Calculated properties

Within PBEsol on r2SCAN+rVV10 geometries, a free-standing (001) film of 6 cation layers cut from antipolar orthorhombic (Pbca) HfO2 (indexed on a 10.0 × 5.2 × 5.0 Å cell, bare, doped with 2 Gd for Hf and 1 O vacancy per 52 Å² cell, dopants in the outermost cation layer) (remark: the same calculation in r2SCAN+rVV10 missed its lab check; includes a rearrangement of a face with the dopants in the middle) is found to have a segregation energy (mid-film reference, negative values favorable) of -0.623 eV per Gd.